{"compound": "amorphous oxide of Ga and Zn in the atomic ratio 1:2", "system": "H atom (neighbours Zn at 1.62 Å (which has 2 O), Zn at 1.69 Å (3 O); nearest O at 2.67 and 2.75 Å) at an O vacancy holding one H (charge 0; as H on metal; the missing O was bonded to 1 Ga and 2 Zn; nearest metals Zn at 1.2 Å, Ga at 1.7 Å, Zn at 2.5 Å, Zn at 3.3 Å and Ga at 3.4 Å)", "method": "LAK on r2SCAN geometries", "remark": "not checked against measurements; a learned potential made the glass; it may ionize in a larger cell; this form is never the stable one in HSE06", "isotropic part of the ¹H hyperfine tensor [MHz]": 205, "¹H HFCC (smallest-magnitude principal component) [MHz]": 198, "¹H hyperfine coupling tensor principal component (intermediate in magnitude) [MHz]": 200, "principal ¹H hyperfine coupling constant of greatest magnitude [MHz]": 217}
{"compound": "gas-phase ligand exchange NbCp(CO)4 + Al(CH3)3 → Nb(CH3)(CO)4 + Al(CH3)2Cp", "method": "r2SCAN-D4//ωB97X-D3(BJ)", "remark": "not checked against measurements", "reaction enthalpy ΔH_r (298 K) [kJ/mol]": 231.5}
{"compound": "reaction TaH3Cp2(g) + 4 SiH3Cl(g) → TaSi2(s) + 2 CpH(g) + 2 SiH2Cl2(g) + 9/2 H2(g)", "method": "optB88-vdW//rev-vdW-DF2", "remark": "this method missed its lab check, putting depositions too far uphill", "reaction energy without zero-point or thermal corrections [eV]": -0.41, "reaction free energy at 200 °C with each gas at 1 bar [eV]": -2.47, "reaction free energy at 300 °C with each gas at 1 bar [eV]": -2.89, "reaction free energy at 400 °C with each gas at 1 bar [eV]": -3.30}
{"compound": "TiAl3", "space_group": "I4/mmm", "system": "Mn migration by the vacancy mechanism, starting from Mn on Al's site and a vacancy of Al, whose lowest pair has Mn moved to Ti's site", "method": "RPBE on r2SCAN geometries", "remark": "not checked against measurements; a lower, disordered structure isn't counted; the host rearranges differently round the pair and the lone vacancy", "E_b(solute–vacancy), with E_b > 0 for attraction [eV]": 0.14}
{"compound": "second intermediate in the aqueous cleavage of the Si-N bond of Si(OSiH3)2(NH2)-NHSiH3 (a cluster model of silicon oxynitride) by water (helped by NH3)", "system": "3 further explicit waters, etchant at 1 mol/L, associative path; at this point: adduct", "method": "B3LYP-D4/C-PCM", "Si–N(leaving group) distance [Å]": 1.732}
{"compound": "rutile SnO2", "space_group": "P4_2/mnm", "system": "Sc atom occupying a Sn lattice site, spin-polarized, total moment 1 μB at charge state 0 and 0 μB at charge state -1", "method": "HISS + one-dimensional multiphonon theory with HSE06 coupling", "remark": "the carrier changes its orbital on the way; other routes probably dominate; such values missed their lab check badly, and real capture can be far faster", "electron-capture cross section of the 0 charge state at 300 K, direct multiphonon process [cm²]": 7.6e-24}
{"compound": "gaseous Co(CO)(NO)(PMe3)", "system": "name: carbonyl(nitrosyl)(trimethylphosphine)cobalt", "method": "binary-encounter-Bethe (BEB) theory on Hartree-Fock orbitals with an ωB97M-V threshold", "remark": "not checked against measurements; its ionization threshold is unsure; spin-contaminated", "σ_ion (total, electron impact, 50 eV) [Å²]": 17.1, "σ_ion (total, electron impact, 70 eV) [Å²]": 18.9, "σ_ion (total, electron impact, 100 eV) [Å²]": 19.1, "σ_ion (total, electron impact, 200 eV) [Å²]": 16.2, "σ_ion (total, electron impact, 500 eV) [Å²]": 10.1, "σ_ion (total, electron impact, 1000 eV) [Å²]": 6.26}
{"compound": "wurtzite AlN", "space_group": "P6_3mc", "system": "complex formed by the H interstitial and a Ge atom occupying an Al lattice site, charge 0, Cs symmetry, local vibrational mode: the 3rd highest of 3", "method": "HSE06 at r2SCAN's lattice", "harmonic vibrational frequency [1/cm]": 1369}
{"compound": "the reaction RhCl(CO)* → RhCl* + CO* on Rh(211) precovered with 15.0 O per nm²", "system": "1.07 nm² cell", "method": "rev-vdW-DF2", "remark": "this method missed its lab check on clean surfaces' barriers; the surface itself rearranges; the layer rearranges into a higher form than its reference, and a lower one may exist; an adsorbed state may be short-lived; the search may have missed a lower arrangement of the layer", "E_a,rev (from separately adsorbed products) [eV]": 1.76}
{"compound": "aqueous conversion of [Pd(C10H12N2O8)]²⁻ (square planar, singlet, ligand bound by 2 amine N and 2 carboxyl O) to [Pd(C10H12N2O8)(H2O)]²⁻ (square planar, singlet, ligand bound by 2 amine N and 1 carboxyl O)", "system": "balanced by liquid water; ligand, in any protonation state: ethylenediaminetetraacetate", "method": "r2SCAN-D4/SMD//B3LYP-D4 with no outer waters", "remark": "not checked against measurements", "standard Gibbs free energy change at 25 °C [kJ/mol]": 15.7}
{"compound": "HCOOH* → CHOH* + O* on Ir(111) already carrying 7.8 × 10¹⁴ CO/cm²", "system": "A = 1.03 nm²", "method": "optB88-vdW//rev-vdW-DF2", "remark": "the same calculation in rev-vdW-DF2 missed its lab check on clean surfaces' barriers; the layer rearranges into a higher form than its reference, and a lower one may exist; the barrier may be too high, as the path starts above the reactants' lowest state", "E_a,rev (from separately adsorbed products) [eV]": 0.78}
{"compound": "amorphous As2Se3", "system": "reaction Se-Se + HCl → Se-Cl + H-Se of one molecule with one Se-Se bond, at one 2.35 Å bond picked as typical, with the attacked Se bonded to 1 Se and 1 As, and the leaving Se to 1 Se and 1 As at an angle of 103° to the bond", "method": "PBE0-D3(BJ) on r2SCAN+rVV10 geometries", "remark": "the same calculation in r2SCAN+rVV10 missed its lab check on reaction energies; a learned potential made the glass", "overall reaction energy from the free gas molecule and guest-free glass to the product (negative if downhill) [eV]": 0.89}
{"compound": "a perfect crystal of fcc Cu", "system": "pulled normal to (-1-15) at 0 K with the lateral lattice held and no shear, in its smallest cell, which allows no slip", "method": "RPBE", "remark": "not checked against measurements", "theoretical tensile strength (peak normal stress) [GPa]": 18.7}
{"compound": "Ti(CH3)Cl3(ads) on C54-TiSi2(111) (Si-term., 5.9 I/nm² preadsorbed)", "system": "A = 1.36 nm²", "method": "rev-vdW-DF2", "remark": "this method missed its lab check on clean surfaces; an adsorbed state may be short-lived; the layer has a lower arrangement that the search missed; it binds differently on the clean surface", "adsorption energy penalty vs. the clean surface (positive = weaker binding) [eV]": 0.64}
{"compound": "reaction C2H6* → 2 CH3* on Al/Cu-terminated θ-CuAl2(101)", "method": "harmonic transition-state theory on rev-vdW-DF2", "remark": "this method missed its lab check on barriers", "decadic logarithm of the forward rate coefficient in s⁻¹ at 200 °C": -11.8, "decadic logarithm of the forward rate coefficient in s⁻¹ at 300 °C": -7.5, "decadic logarithm of the forward rate coefficient in s⁻¹ at 400 °C": -4.4, "log10(k_rev/s⁻¹) at 300 °C, per site at unit coverages": -7.7, "log10 γ at 300 °C, γ = reaction probability per gas-surface collision": -19.6}
{"compound": "transition state of the gas-phase reaction MoCp2 + SiH3NHSiH3 → MoH(N(SiH3)2)Cp2", "system": "singlet path; second reactant: a molecular model of an imide bridge; surface modeled: silicon nitride", "method": "ωB97X-D3(BJ)", "H···N separation in the bond undergoing cleavage [Å]": 1.27, "Mayer bond order for the H-N bond being cleaved": 0.38, "incipient Mo–H bond distance [Å]": 1.74, "Mayer bond order of the forming Mo-H bond": 0.47, "incipient Mo–N bond distance [Å]": 2.29, "Mayer bond order of the forming Mo-N bond": 0.37}
{"compound": "Cu on Ga's site near the interface of amorphous Al2O3 on amorphous InGaZnO4", "system": "0.5 Å into the amorphous InGaZnO4 from interface 2, at a site bonded to 5 O", "method": "r2SCAN", "remark": "one site in one model; one charge is only metastable; the glass itself may hold the carrier", "-1/-2 CTL referenced to the VBM of amorphous InGaZnO4 [eV]": 2.22}
{"compound": "β-Si3N4", "system": "complex formed by a Ti atom occupying a Si lattice site and a Si-on-N antisite, charge +3, spin 1, on the N site with 3 Si at a mean 1.74 Å, about Cs symmetry, nucleus: Si with 4 N at 1.67 to 1.88 Å and 1 Si at 2.50 Å, 2.95 Å from the atom with the most spin", "method": "PBEsol on HSE06 geometries", "remark": "the isotropic part lacks core polarization", "²⁹Si Fermi contact term [MHz]": -5.16, "anisotropic ²⁹Si hyperfine constant b (A∥ = a + 2b) [MHz]": -0.41}
{"compound": "β-ZrF4(-111)", "system": "reaction Zr* + 4 F* + 2 HI(g) → Zr vacancy + ZrF2I2(g) + 2 HF(g) at a top Zr atom (originally bonded to 6 F), 1.80 nm² cell", "method": "r2SCAN+rVV10", "remark": "this method missed its lab check on which materials etch", "overall reaction energy per atom removed [eV]": 3.35}
{"compound": "an extra B atom in amorphous Al60Ti40", "system": "mean over cells", "method": "r2SCAN", "remark": "not checked against measurements; a site's energy may be too low, if the glass itself settled; a most stable site has a host atom moved to another place, and a lower one may have been missed; a learned potential made the glass", "zero-point correction to the activation energy of diffusion [eV]": -0.01}
{"compound": "W-O cleavage by aqueous HO2⁻ (O-O bond preserved) in a WO2(OH)-OWO2OH cluster representing WO3", "system": "explicit solvation by 3 further H2O, 1 mol dm⁻³ etchant, mechanism in which the metal first coordinates the new ligand", "method": "ωB97M-V/SMD//B3LYP-D4", "remark": "this method missed its lab check; includes the metal's uptake of water; the metal may hold too few waters; forms with a further bridge, which can be much lower, were left out", "complexation free energy at 25 °C (reactant complex minus separated reactants) [kJ/mol]": -113.5, "ΔG‡(TS1) vs. separated reactants (W–O formation, 25 °C) [kJ/mol]": -94.8, "ΔG of the intermediate vs. separated reactants (bond intact, new ligand other than H2O on the metal, 25 °C) [kJ/mol]": -101.4, "ΔG_TS2 relative to the free reactants (W-O breaking, T = 25 °C) [kJ/mol]": -66.4, "Gibbs free energy of the product complex relative to the separated reactants at 25 °C [kJ/mol]": -81.4}
{"compound": "reaction of Ti(CH3O)3Br with CH3OH to form Ti(CH3O)4 and HBr in the gas phase", "method": "PW6B95-D3(BJ)//ωB97X-D3(BJ)", "remark": "the same calculation in ωB97M-V missed its lab check on transition metals' reaction enthalpies", "reaction enthalpy ΔH_r (298 K) [kJ/mol]": 37.0}
{"compound": "a-In–Ga–Zn–O with cation ratio In:Ga:Zn = 5:1:3", "system": "In atom (neighbours O at 2.15, 2.16, 2.16, 2.19 and 2.21 Å; nearest metal In at 3.25 Å; 4.23 Å from the defect) at an O vacancy holding one H (charge 0; as H on metal; the missing O was bonded to 2 In and 2 Zn; nearest metals Zn at 2.0 Å, In at 2.1 Å, In at 2.1 Å, Zn at 3.2 Å and Zn at 3.5 Å)", "method": "HSE06 on r2SCAN geometries", "remark": "not checked against measurements; a learned potential made the glass; it may ionize in a larger cell; this method's Ga and In couplings were 30 to 70% too small in two measured radicals; the isotropic part lacks core polarization; this form is never the stable one in HSE06", "A_iso(¹¹⁵In) [MHz]": 47.8, "A_min(¹¹⁵In) (hyperfine principal value of smallest magnitude) [MHz]": 47.5, "middle eigenvalue of the In-115 hyperfine matrix (ordered by magnitude) [MHz]": 47.7, "principal ¹¹⁵In hyperfine coupling constant of greatest magnitude [MHz]": 48.1}
{"compound": "reaction Ru(hfac)2(CO)2(g) + 18 H2O(g) → Ru(s) + 12 CO2(g) + 13 H2(g) + 12 HF(g)", "system": "hfac: hexafluoroacetylacetonate", "method": "rev-vdW-DF2", "remark": "this method missed its lab check, putting depositions too far uphill", "reaction energy without zero-point or thermal corrections [eV]": 0.71, "reaction free energy at 200 °C with each gas at 1 bar [eV]": -13.16, "reaction free energy at 300 °C with each gas at 1 bar [eV]": -15.45, "reaction free energy at 400 °C with each gas at 1 bar [eV]": -17.79}
{"compound": "the reaction TiBr4* + H* → TiBr3* + HBr* on Al-terminated γ-TiAl(110) precovered with 8.8 H per nm²", "system": "1.37 nm² cell", "method": "optB88-vdW//rev-vdW-DF2", "remark": "the same calculation in rev-vdW-DF2 missed its lab check on clean surfaces' barriers; the layer rearranges into a higher form than its reference, and a lower one may exist; the path's real top is probably higher; only an estimate, as no saddle converged; the clean surface's value is doubtful", "change in apparent activation energy relative to the clean surface, both measured from the gas phase [eV]": 0.65}
{"compound": "rutile TiO2", "system": "Mn atom occupying a Ti lattice site, charge 0, spin 3/2, about D2h symmetry, nucleus: Mn with 6 O at 1.90 to 1.93 Å, part of the defect and with the most spin", "method": "DD-PBE0 on HSE06 geometries", "Voronoi spin population of the atom [electrons]": 2.835}
{"compound": "ordered Hf0.5Zr0.5O2", "space_group": "Cmmm", "system": "Pd atom occupying a Zr lattice site, μ_i = μ_i(pure element) for every species", "method": "HSE06", "remark": "a hybrid suits this metal reservoir poorly; not checked against measurements", "defect formation energy ΔH_D,q (q = -4, E_F = E_V) [eV]": 24.00}
{"compound": "rutile-type TiO2 with 1 substitutional Bi on the Ti sublattice and 1 interstitial H per 16-formula-unit cell", "system": "minimum-energy configuration among those examined, no residual stress, sp. gr. P1, rutile parent-cell axes (a ≤ b)", "method": "LDA", "remark": "not checked against measurements; the rutile cell can't hold a distortion that may lower it; functionals disagree on how polar it is; the cell is polar, so this may be a frozen ferroelectric's response; undoped rutile TiO2 comes out much too soft; includes local shifts around the defects", "ionic contribution to the polarization based on formal charges [μC/cm²]": 4.6}
{"compound": "CoSi2(001)/Pca2_1-Hf0.5Zr0.5O2(001)/CoSi2(001) junction in short circuit with Si termination of both electrodes", "system": "8 cation planes thick, ordered alloy, fluorite-type CoSi2 strained to fit the film, abrupt single-domain model, polarization counted from cubic fluorite, with 1/2 H added for each outermost cation at its top interface", "method": "RPBE on r2SCAN+rVV10 geometries", "remark": "not checked against measurements; the electrode is strained by up to 5.1%; such voltages were far off in lab checks, mostly with the wrong sign", "built-in potential at zero displacement field (top minus bottom electron barrier) [V]": -0.29}
{"compound": "ferroelectric orthorhombic HfO2", "system": "C atom occupying an O lattice site, oxygen site having 4 hafnium neighbours, mean distance 2.18 Å, excess of spin-up over spin-down worth 0 μB at charge +4 and 1 μB at charge +3, charge +3 relaxed to a metastable form", "method": "DD-r2SCAN", "remark": "it has rearranged away from the named sites; such values missed their lab check", "full width at half maximum of the emission band at 0 K for electron capture at charge +4 [eV]": 0.42, "full width at half maximum of the emission band at 0 K for hole capture at charge +3 [eV]": 0.48}
{"compound": "aluminum arsenide (AlAs)", "space_group": "F-43m", "system": "magnesium on the aluminum sublattice at the As-core 90° Shockley partial dislocation, Burgers vector 1/6⟨112⟩, line along ⟨110⟩, glide plane (111), core structure: glide set, with the double-period reconstruction, one defect per 16.1 Å of line", "method": "HSE06 on r2SCAN geometries", "remark": "not checked against measurements", "most stable charge state at the dislocation core with the Fermi level at mid-gap [e]": -1, "most stable charge state in the bulk with the Fermi level at mid-gap [e]": -1}
{"compound": "indium gallium zinc oxide (InGaZnO4)", "space_group": "P2/m", "system": "complex formed by an In vacancy and a N atom occupying an O lattice site, row-type Ga/Zn arrangement, net charge: +1, defect symmetry: C1", "method": "HSE06 at r2SCAN's lattice", "remark": "the defect has a further local mode, which wasn't calculated", "⟨d(N–O)⟩ over 2 O neighbors of the defect N [Å]": 1.365}